Computed values

- zinc-blende GaAs (F-43m), As on Ga's site next to a vacancy of Ga, charge 0, spin 1/2, about C1 symmetry, nucleus: As with 4 As at 2.48 Å, part of the defect, 4.67 Å from the atom with the most spin: DD-PBE0 on HSE06 geometries (remark: probably depends on the cell's size) arsenic-75 quadrupolar coupling constant C$_{Q}$ -47.0 MHz, spin density integrated over the atom's Voronoi cell 0.000 electrons